Computed values

According to GGA-PBEsol, SnS2 [I-42d] has an orientationally averaged electronic relative permittivity εr,∞ of 5.917, a polarization-averaged long-wavelength refractive index of 2.433 and an optical birefringence (extraordinary minus ordinary) of 0.103. When SnS2 (CdI2 type, P-3m1) is measured, the size of the birefringence is 0.69 (single crystal, at 690 nm). When SnS2 (P-3m1) is measured, the electronic permittivity is 5.7 (along c, infrared reflectivity) and the refractive index is 2.16 (at 589 nm, least principal value).
According to r²SCAN, Ba3SrSbBr5 [Imm2] has an orientationally averaged electronic relative permittivity εr,∞ of 3.866 and a polarization-averaged long-wavelength refractive index of 1.966.